formula & symmetry & system & functional & remark & result \\
\hline
Na2CO3 & C2/m & - & PBE & doubtful & hole mass (harmonic mean over directions) 3.131 m_e \\
monoclinic Al$_{3}$Se$_{2}$S & No. 8 & - & PBEsol+D3(BJ) & - & hole mass (harmonic mean over directions) 0.458 m_e \\
orthorhombic SnGeO$_{2}$ & No. 36 & - & rev-vdW-DF2 & - & hole mass (harmonic mean over directions) 1.006 m_e \\
tetragonal Sr$_{2}$ZrPbO$_{6}$ & No. 123 & - & AM05 & doubtful & hole mass (harmonic mean over directions) 1.436 m_e \\
orthorhombic Cd$_{2}$Zn$_{6}$SeS$_{5}$Te$_{2}$ & No. 35 & under biaxial strain of -1% in the (001) plane & PBE+D3 & doubtful & hole mass (harmonic mean over directions) 0.280 m_e \\
monoclinic Ge$_{2}$SiN$_{4}$ & No. 11 & under biaxial strain of +3% in the (001) plane & PBE & - & hole mass (harmonic mean over directions) 1.261 m_e; mean in-plane stress, positive in tension 10.22 GPa \\
monoclinic Bi$_{4}$PO$_{4}$I & No. 12 & - & LDA & doubtful: the gap is so narrow that the bands may be inverted & hole mass (harmonic mean over directions) 0.392 m_e \\
orthorhombic ZrP$_{2}$S$_{6}$ & No. 43 & +2.4% biaxial strain in (100), no Poisson relaxation & PBE & - & hole mass (harmonic mean over directions) 1.519 m_e \\
trigonal Cd$_{2}$HgF$_{6}$ & No. 164 & - & PBEsol & doubtful & hole mass (harmonic mean over directions) 2.690 m_e \\
orthorhombic Al$_{3}$P$_{2}$As & No. 44 & - & PW91 & - & hole mass (harmonic mean over directions) 0.301 m_e \\
hexagonal K$_{3}$P & No. 194 & shear strain of +5.4% between the [1$\bar{1}$00] and [0001] directions & TPSS & doubtful & hole mass (harmonic mean over directions) 1.674 m_e \\
rhombohedral PbB$_{2}$SnO$_{6}$ & No. 148 & - & PBE & - & hole mass (harmonic mean over directions) 1.934 m_e \\